PBEsol run on L21 ScPd2In finished: shear modulus μ = 44 GPa, Young's modulus = 119 GPa
G0W0@r2SCAN (with r2SCAN's spin-orbit coupling added) run on Bi4Ta2O11 (space group P-1) finished: theoretical E_g,dir − E_g (G0W0+SOC) = 0.00 eV
r2SCAN+U run on MnPdTeO6 (space group P-31c) finished: mass per unit volume = 6.09 g/cm^3, energy above the convex hull of competing phases = -5 meV per atom
r2SCAN0 run on LiDyO2 (space group Pnma) finished: static ε_r = 13.3
a learned potential, quasi-harmonic to first order, on a structure that the potential relaxed and DFT didn't run on YHfZr2N4 (space group R3m) finished: α_c (300 K, MLIP) = 6.5 ppm/°C
r2SCAN run on Ca2FeAlPO3 (space group P4/nmm) finished: formation energy from the elements = -2.52 eV per atom
r2SCAN run on Hf2O(AsO4)2 (space group C2/m) finished: V/N = 14.0 Å³ per atom
vdW-DF-cx run on Bi3TeS2 (space group P-3m1) finished: net magnetization = 0.00 μB/atom
r2SCAN+DMFT at 600 K with no U on the anions run on Nd4Ni3MnO12 (space group P-1) finished: photon energy at which an insulator's DMFT absorption coefficient reaches 5 μm⁻¹ = 1.0 eV, solar-weighted absorptance of a 200 nm layer from dynamical mean-field theory = 81.4 %, α(633 nm) from DMFT = 9.9 per μm, reflectance at a wavelength of 633 nm from dynamical mean-field theory = 18 %
r2SCANh run on LiNb2O5 (space group P1) finished: theoretical E_g = 1.14 eV
r2SCAN+rVV10 run on Sn4SbTe5 (space group I4/mmm) finished: mass per unit volume = 6.51 g/cm^3, energy above the convex hull of competing phases = 43 meV per atom, atomization energy per atom = 3.12 eV per atom, electronic density of states at the Fermi level N(E_F) = 0.23 per eV per atom
r2SCAN+rVV10 run on Ca2Cu2HfS5 (space group C2/m) finished: V/N = 18.9 Å³ per atom
r2SCAN+rVV10, with independent particles run on MnZnGa (space group P6_3/mmc) finished: imaginary refractive index k of the film at 365 nm = 2.99, optical constant n of the film at a wavelength of 365 nm = 2.50
r2SCAN+rVV10 run on ThZrSb (space group I4/mmm) finished: mass per unit volume = 9.14 g/cm^3, energy above the convex hull of competing phases = -51 meV per atom, atomization energy per atom = 5.80 eV per atom, electronic density of states at the Fermi level N(E_F) = 0.73 per eV per atom
r2SCAN run on CaPd2Si (space group Pnma) finished: mean linear thermal expansion coefficient at room temperature within the full quasi-harmonic approximation (r2SCAN) = 14.4 ppm/°C, fraction of the positive contribution to thermal expansion canceled by modes with negative Grüneisen parameters at room temperature (r2SCAN) = 0.00 %
r2SCAN+rVV10 run on Mg2ZnS3(310) (space group Cmc2_1) finished: surface energy γ = 0.68 J m-2